Computed values

With r²SCAN ΔSCF, we obtain for an In atom (with a share of the trapped electrons; neighbours O at 2.07, 2.21, 2.31 and 2.37 Å; nearest metal In at 2.75 Å; 5.71 Å from the defect) at interstitial H (charge -1; as a hydroxyl; nearest metals In at 2.6 Å, In at 2.7 Å, In at 3.0 Å, Zn at 3.0 Å and In at 3.2 Å) in In-Ga-Zn oxide (amorphous, 4:2:3 metal atomic ratio) (remark: not checked against measurements; a learned potential made the glass; metals trap two of the electrons, and in HSE06 such forms are almost never as stable as charge +1; without the cell's charged background, about 0.2 eV higher per unit of positive charge) an In 3d core-level binding energy shift relative to the In average in the defect-free film of -0.20 eV.
With r²SCAN ΔSCF, we obtain for an In atom (with a share of the trapped electrons; neighbours O at 2.10, 2.10, 2.19 and 2.21 Å; nearest metal In at 2.78 Å; 2.6 Å from the defect) at an O vacancy holding one H (charge -1; as H on metal; the missing O was bonded to 3 In and 1 Zn; nearest metals Zn at 1.9 Å, In at 2.2 Å, In at 2.6 Å, In at 3.1 Å and Zn at 3.7 Å) in In-Ga-Zn oxide (amorphous, 1:1:2 metal atomic ratio) (remark: not checked against measurements; a learned potential made the glass; metals trap two of the electrons, and in HSE06 such forms are almost never as stable as charge +1; includes a lasting rearrangement of the glass; without the cell's charged background, about 0.2 eV higher per unit of positive charge) an In 3d core-level binding energy shift relative to the In average in the defect-free film of -0.01 eV.
Calculations on an In atom (neighbours O at 2.09, 2.12, 2.15, 2.20 and 2.32 Å; nearest metal Zn at 2.86 Å; 3.5 Å from the defect) at interstitial H (charge +1; as a hydroxyl; nearest metals Zn at 2.3 Å, Zn at 2.5 Å, Zn at 2.5 Å, In at 2.6 Å and In at 2.7 Å) in In-Ga-Zn oxide (amorphous, 3:1:2 metal atomic ratio) with r²SCAN ΔSCF (remark: not checked against measurements; a learned potential made the glass; without the cell's charged background, about 0.2 eV higher per unit of positive charge) yield an In 3d core-level binding energy shift relative to the In average in the defect-free film of 0.22 eV.
With LAK ΔSCF on r²SCAN geometries, we obtain for a metal with a share of the trapped electrons at interstitial H (charge -1; with two electrons trapped on metals) in amorphous InGaZnO4 (cooled at 3 K/ps) (remark: not checked against measurements; a learned potential made the glass; without the cell's charged background, about 0.2 eV higher per unit of positive charge; some sites may ionize in a larger cell; some sites aren't minima in HSE06; most sites include a lasting rearrangement of the glass; most sites are probably less stable than at charge +1) an In 3d XPS binding-energy shift from the element's average in the defect-free film (mean over 28 In-occupied sites) of -0.47 eV, a minimum In 3d core-level binding-energy shift over 28 In sites (relative to the In mean in the defect-free film) of -1.26 eV, an In 3d core-level shift (CLS) from the mean In 3d BE of the defect-free film, maximum across the 28 sites that are In of -0.02 eV, a mean In 3d binding energy of the 6 sites bound to 3 O minus that of all In atoms in the defect-free film of -0.49 eV, a mean In 3d binding energy of the 16 sites bound to 4 O minus that of all In atoms in the defect-free film of -0.42 eV and a mean In 3d binding energy of the 6 sites bound to 5 O minus that of all In atoms in the defect-free film of -0.59 eV.
Calculations on an In atom (neighbours O at 2.03, 2.17, 2.17, 2.22, 2.24 and 2.39 Å; nearest metal Zn at 2.89 Å) in In-Ga-Zn oxide (amorphous, 2:1:3 metal atomic ratio) (defect-free, melt-quenched sample 2) with HSE06 ΔSCF on r²SCAN geometries (remark: not checked against measurements; a learned potential made the glass) yield an In 3d core-level binding energy shift relative to the In average in the defect-free film of 0.28 eV.
With LAK ΔSCF on r²SCAN geometries, we obtain for an In atom (with a share of the trapped electrons; neighbours O at 2.06, 2.14 and 2.19 Å; nearest metal In at 3.07 Å; 3.76 Å from the defect) at interstitial H (charge -1; as a hydroxyl; nearest metals In at 2.6 Å, In at 2.7 Å, In at 2.7 Å, In at 2.8 Å and In at 2.9 Å) in In-Ga-Zn oxide (amorphous, 10:1:1 metal atomic ratio) (remark: not checked against measurements; a learned potential made the glass; it may ionize in a larger cell; metals trap two of the electrons, and in HSE06 such forms are almost never as stable as charge +1; without the cell's charged background, about 0.2 eV higher per unit of positive charge) an In 3d core-level binding energy shift relative to the In average in the defect-free film of -0.35 eV.
With LAK ΔSCF on r²SCAN geometries, we obtain for an In atom (neighbours O at 2.01, 2.10, 2.14, 2.21, 2.39 and 2.51 Å; nearest metal Ga at 2.96 Å; 2.54 Å from the defect) at interstitial H (charge +1; as a hydroxyl; nearest metals Zn at 2.3 Å, In at 2.5 Å, Zn at 2.6 Å, In at 2.6 Å and In at 2.8 Å) in In-Ga-Zn oxide (amorphous, 2:2:1 metal atomic ratio) (remark: not checked against measurements; a learned potential made the glass; without the cell's charged background, about 0.2 eV higher per unit of positive charge) an In 3d core-level binding energy shift relative to the In average in the defect-free film of -0.21 eV.
With LAK ΔSCF on r²SCAN geometries, we obtain for an In atom (with a share of the trapped electrons; neighbours O at 2.09, 2.12, 2.19 and 2.53 Å; nearest metal In at 2.93 Å; 4.32 Å from the defect) at interstitial H (charge -1; as a hydroxyl; nearest metals Ga at 2.5 Å, Ga at 2.6 Å, In at 2.7 Å, In at 2.7 Å and In at 2.8 Å) in In-Ga-Zn oxide (amorphous, 2:1:1 metal atomic ratio) (remark: not checked against measurements; a learned potential made the glass; metals trap two of the electrons, and in HSE06 such forms are almost never as stable as charge +1; includes a lasting rearrangement of the glass; without the cell's charged background, about 0.2 eV higher per unit of positive charge) an In 3d core-level binding energy shift relative to the In average in the defect-free film of 0.18 eV.
With r²SCAN ΔSCF, we obtain for an In atom (with a share of the trapped electrons; neighbours O at 2.08, 2.16, 2.24 and 2.35 Å; nearest metal Ga at 2.70 Å; 2.13 Å from the defect) at an O vacancy holding one H (charge -1; as H on metal; the missing O was bonded to 3 Ga; nearest metals Ga at 1.4 Å, In at 2.1 Å, Zn at 2.4 Å, Ga at 3.3 Å and Ga at 3.4 Å) in In-Ga-Zn oxide (amorphous, 1:3:2 metal atomic ratio) (remark: not checked against measurements; a learned potential made the glass; metals trap two of the electrons, and in HSE06 such forms are almost never as stable as charge +1; without the cell's charged background, about 0.2 eV higher per unit of positive charge) an In 3d core-level binding energy shift relative to the In average in the defect-free film of -0.23 eV.
With LAK ΔSCF on r²SCAN geometries, we obtain for a metal with a share of the trapped electrons at interstitial H (charge -1; with two electrons trapped on metals) in amorphous In-Ga oxide (In:Ga = 1:1) (remark: not checked against measurements; a learned potential made the glass; without the cell's charged background, about 0.2 eV higher per unit of positive charge; some sites may ionize in a larger cell; some sites aren't minima in HSE06; most sites include a lasting rearrangement of the glass; most sites are probably less stable than at charge +1) an In 3d XPS binding-energy shift from the element's average in the defect-free film (mean over 23 In-occupied sites) of -0.55 eV, a minimum In 3d core-level binding-energy shift over 23 In sites (relative to the In mean in the defect-free film) of -1.04 eV, an In 3d core-level shift (CLS) from the mean In 3d BE of the defect-free film, maximum across the 23 sites that are In of -0.09 eV, a mean In 3d binding energy of the 5 sites bound to 3 O minus that of all In atoms in the defect-free film of -0.66 eV, a mean In 3d binding energy of the 9 sites bound to 4 O minus that of all In atoms in the defect-free film of -0.53 eV and a mean In 3d binding energy of the 8 sites bound to 5 O minus that of all In atoms in the defect-free film of -0.52 eV.
Calculations on an In atom (bonded to 5 O at 2.06 to 2.24 Å; 2.6 Å from the defect's centre; 4.1 Å into the amorphous InGaZnO4 from the interface) at an O vacancy (charge +2; 6.5 Å into the amorphous InGaZnO4 from the interface) in a stack of a-HfO₂/a-InGaZnO₄ stack with HSE06 ΔSCF (remark: atoms' shifts narrowly missed their lab check; one small model of the interface) yield an indium 3d binding energy minus its average over the interior of the amorphous InGaZnO₄ lacking the defect of 0.67 eV.
Calculations on an In atom (with a share of the trapped electrons; neighbours O at 2.05, 2.18, 2.19 and 2.30 Å; nearest metal In at 2.83 Å; 2.03 Å from the defect) at an O vacancy (charge 0; the missing O was bonded to 3 In; nearest metals In at 1.6 Å, In at 2.0 Å, In at 2.3 Å, In at 3.6 Å and In at 3.6 Å) in a-InZnO (In:Zn = 2:1) with r²SCAN ΔSCF (remark: not checked against measurements; a learned potential made the glass; it may ionize in a larger cell) yield an In 3d core-level binding energy shift relative to the In average in the defect-free film of -0.34 eV.